Calculated properties

[GGA-PBE] orthorhombic Hf₃Zr₃Al₂N₂ (Amm2), substitutional Ga on the Al site (GaAl) (site 1 of 2), 25% Ga: DOS within ~0.4 eV of E_F = 0.534 states/eV per atom
[GGA-PBEsol] rhombohedral Hf₂Ti₃CN₄ (R3m): DOS within ~0.4 eV of E_F = 0.323 states/eV per atom
[DFT-LDA] HfTiS2Se2 (Pm), Bi substituting for Se (next to 1 Hf and 2 Ti), 1 in 8: DOS within ~0.4 eV of E_F = 0.408 states/eV per atom
[GGA-PBEsol] AuAg2 (P-3m1), In substituting for Ag, 12.5% In: DOS within ~0.4 eV of E_F = 0.264 states/eV per atom
[r²SCAN] tetragonal Ta₂Si (I4/mcm), substitutional As on the Si site (AsSi), 12.5% As: DOS within ~0.4 eV of E_F = 0.550 states/eV per atom
[r²SCAN] tetragonal CoNiSi₄ (P4/mmm), substitutional Fe on the Ni site (FeNi), 1 in 4: DOS within ~0.4 eV of E_F = 0.252 states/eV per atom
[AM05] hexagonal Pt₂Si: DOS within ~0.4 eV of E_F = 0.216 states/eV per atom
[GGA-PBE] Li2MgHg (P4/mmm): DOS within ~0.4 eV of E_F = 0.369 states/eV per atom, modulus of rigidity (Hill average) = 16.36 GPa, modulus of elasticity (Hill average) = 41.59 GPa, VRH Poisson's ratio = 0.271, longitudinal acoustic velocity (polycrystalline average) = 3.159 km/s, v_t (polycrystal) = 1.770 km/s
[GGA-PBEsol] monoclinic Ti₃Nb₂CN₄ (Cm), neutral missing N atom (VN) (site 3 of 4), 30-atom cell: DOS within ~0.4 eV of E_F = 0.401 states/eV per atom
[MS2] rhombohedral Hf₄TiN₅ (R-3m), neutral missing Hf atom (VHf) (site 2 of 2), 30-atom cell: DOS within ~0.4 eV of E_F = 0.244 states/eV per atom
[DFT-LDA] monoclinic Zr₃NbMo₂N₆ (Cm): DOS within ~0.4 eV of E_F = 0.270 states/eV per atom
[PBE+D3(BJ)] VPtSe2Te2 (Pm), P substituting for Se (next to 2 Pt and 1 V), 1 in 8: DOS within ~0.4 eV of E_F = 0.483 states/eV per atom, spin polarisation in the vicinity of the Fermi level = 41.80 %, net spin magnetization integrated over the cell = 3.827 μ_B, largest on-site spin moment = 1.058 μ_B
[DFT-LDA] trigonal Mo₃ReS₇Te (P3m1): DOS within ~0.4 eV of E_F = 0.173 states/eV per atom
[GGA-PBEsol] Ni3PtSi4 (Pm): DOS within ~0.4 eV of E_F = 0.283 states/eV per atom
[GGA-PBEsol] trigonal Sn₂Ge₅Si (P3m1), substitutional P on the Ge site (PGe) (site 1 of 5), 5% P (remark: doubtful): DOS within ~0.4 eV of E_F = 0.175 states/eV per atom
[rev-vdW-DF2] orthorhombic TaWMo₂Se₈ (Pmm2), substitutional Sb on the Se site (SbSe) (next to 1 Mo and 2 W), 1 in 16 (remark: doubtful): DOS within ~0.4 eV of E_F = 0.421 states/eV per atom